DFT results

[Hf(C2O4)(OH)(H2O)4]⁺ dissolved in water, pentagonal bipyramidal, singlet, ligand bound by 2 carboxyl O; ligand, in any protonation state: oxalate
functional: ωB97M-V/SMD//B3LYP-D4 with no outer waters
min. Wiberg BO for Hf–O(carboxyl): 0.51
highest Hf–O(carboxyl) Wiberg bond order: 0.52
Hf–hydroxido Wiberg BO: 1.08
min. Hf–O(aqua) Wiberg bond order (WBO): 0.34
maximum Hf–OH₂ Wiberg bond index: 0.38